Formula  Space group  Theory  Remark  Result
scandium indium sulfide ScInS2  R-3m, #166  DFT-LDA  without LO-TO splitting  maximum zone-center phonon frequency (no LO-TO splitting) 323 cm-1
sodium actinium lanthanum selenide Na2AcLaSe4  P2/m, #10  r²SCAN  -  average nearest-neighbor distance at the 6-coordinate La site 3.037 angstrom